Calculated properties

1. planar-constrained hexagonal h-ZnO with 8.33% of the cations replaced by Cd, epitaxial constraint: wurtzite-phase (0001), biaxial strain +3%, single quasirandom configuration, Zn44Cd4O48: HSE06 on r²SCAN+rVV10 geometries (remark: not checked against measurements) anion-aligned VBM shift from the wurtzite film 0.08 eV, conduction band offset (this phase's CBM minus the wurtzite film's, aligned on the anions) 0.33 eV